DFT results

monoclinic hafnium dioxide, La substituting for Hf paired with Y substituting for Hf, charge -1, spin 1/2, about C1 symmetry, nucleus: Hf with 7 O at 2.03 to 2.30 Å, 4.0 Å from the atom with the most spin by DFT-HSE06 (remark: this charge is never the stable one; the isotropic part lacks core polarization) -> ¹⁷⁷Hf isotropic hyperfine parameter a_iso 7.58 MHz, dipolar ¹⁷⁷Hf hyperfine coupling constant T (A∥ = a_iso + 2T) 3.33 MHz